Calculated properties

At the DFT-r2SCAN level, the (112) surface plane of SnZrMg2 in No. 123 shows a γ_surf of 1.15 J/m^2.
According to DFT-r2SCAN, the (101) surface of K3Ta(O2)4 in I-42m (remark: perhaps lowered by a distortion) has a γ_surf of 0.60 J/m^2.